Simulation summary

WMoTe3Se, sheet
functional: optB88-vdW
remark: doubtful
work function: 4.75 eV